Computed values

low-density amorphous structure of InGaZnO4 at 5.53 grams per cubic centimetre, Zn atom (bonded to 5 O at 1.94 to 2.49 Å), defect-free, quenched sample 6 | LAK on r2SCAN geometries (remark: such values missed their lab check; a learned potential made the glass) | electric quadrupole interaction constant C_Q(⁶⁷Zn): -18.1 MHz